Computed values

- InGaZnO4 in the amorphous state, O atom (bonded to 2 In and 1 Ga; 3.75 Å from the defect) at an O vacancy holding one H (charge +1; as H on metal; the missing O was bonded to 1 Ga and 2 Zn; nearest metals Ga at 1.7 Å, Zn at 2.2 Å, Zn at 2.3 Å, Ga at 3.2 Å and Ga at 3.4 Å): r2SCAN (remark: such values missed their lab check; a learned potential made the glass) ¹⁷O QCC (C_Q) 4.43 MHz, EFG tensor asymmetry 0.41